First-principles data

Sc in place of one Si atom 0.3 Å below the Si-terminated C49-TiSi2(021) surface, axes a < c < b by RPBE on rescaled rev-vdW-DF2 geometries (remark: the same calculation in rev-vdW-DF2 missed its lab check on pure metals; the real surface would probably be partly covered by its own adatoms) => substitution energy E_sub (Sc on the Si site, elemental solid reference states) -0.26 eV, ΔE_seg (this site minus the equivalent site at 5.1 Å depth) -1.65 eV
one Ni atom filling a single Si vacancy 2.6 Å beneath the Si/Ti-terminated (0001) facet of Ti₅Si₃ by RPBE on rescaled rev-vdW-DF2 geometries (remark: the same calculation in rev-vdW-DF2 missed its lab check on pure metals) => substitution energy relative to bulk Si and ferromagnetic bulk Ni 1.26 eV, ΔE_seg (this site minus the equivalent site at 5.1 Å depth) -0.29 eV
H in place of one Si atom 2.5 Å below the Si-terminated tetragonal MoSi2(112) surface, H sits at the side of the vacancy, whose formation is included by r2SCAN+rVV10 on rescaled rev-vdW-DF2 geometries (remark: the same calculation in rev-vdW-DF2 missed its lab check on pure metals; metastable, as a structure with a displaced host atom lies lower) => ΔE_sub for H replacing Si, gas-phase ½ H₂ and solid Si references 1.76 eV, ΔE_seg (this site minus the equivalent site at 4.4 Å depth) -0.66 eV
single iridium solute atom on a substitutional site 4.5 Å below the (111) surface of palladium by rev-vdW-DF2 (remark: this method missed its lab check on pure metals) => substitution energy E_sub (Ir on the Pd site, elemental solid reference states) 0.36 eV